Simulation summary

Crystal; Symmetry; System; Theory; Result
BiAsO₃; Pna2₁; -; HSE06; theoretical minimum direct band gap 4.06 eV
ScIn(NH₂)S₂Cl; P2₁/m; -; HSE06+D3; volume 16 A^3/atom
InSnAsO₆; P3̄1c; -; r2SCAN+rVV10; volume 11 A^3/atom
zirconium niobium carbide (ZrNb₂C₂); Fddd; -; r2SCAN; K0 202 GPa
hafnium titanium niobium carbide (Hf₂TiNb₄C₅); C2/m; -; r2SCAN; "crystallographic density Dx 8.83 g/cm³; E_hull (compound itself excluded from the hull) 55 meV per atom; atomization energy per atom 7.54 eV per atom; density of states at the Fermi energy 0.38 per eV per atom"
titanium nickel germanide (TiNiGe); Pnma; Oᵢ center; r2SCAN; "Eb of one added O atom 1.62 eV; V(host + one O atom) − V(host) 9.0 Å³; M_tot(host cell + one O atom) − M_tot(host cell) 0.00 Bohr magnetons"
LaTeF; P63/mmc; (10-13) surface; r2SCAN+rVV10; specific surface energy 0.8 J m⁻²
silver thallium phosphide (Ag₂TlP₂); Cmcm; -; r2SCAN; volume 22 A^3/atom
lithium lanthanum magnesium oxide (LiLa₃MgO₆); R3̄c; -; r2SCAN; volume 13 A^3/atom
Mo₂GaC MAX phase; -; -; r2SCAN; net spin moment 0.0 μB/atom
ordered AuGa₀.₅Al₁.₅; Pn3̄m; -; r2SCAN; K0 115 GPa
NaLiCu2Si4O12; C2/m; -; r2SCAN+U; K0 69 GPa
La3SmNi4; Pmm2; -; r2SCAN; volume 22 A^3/atom
SrGe₂O₅; Cmce; -; HSE06; enthalpy of formation -2.1 eV per atom
GdBi₁₁Ge₁₂Te₃₆; C2; -; r2SCAN+rVV10; enthalpy of formation -0.2 eV per atom
barium oxide (Ba₅O₄); I4/m; -; r2SCAN; "crystallographic density Dx 5.69 g/cm³; E_hull (compound itself excluded from the hull) 73 meV per atom; atomization energy per atom 4.78 eV per atom; density of states at the Fermi energy 0.32 per eV per atom"